First-principles data

When ZrO<sub>2</sub>:Ca (Pca2₁, 3.12% cation-site substitution, 1.56% of O sites vacant for charge balance) ((111) film at -1% biaxial strain, one quasi-random Zr31CaO63 cell) is calculated with r²SCAN+rVV10, the average dynamical charge of Ca, Born (transverse) is 2.56 e, the average dynamical charge of Zr, Born (transverse) is 5.35 e and the average dynamical charge of O, Born (transverse) is -2.67 e.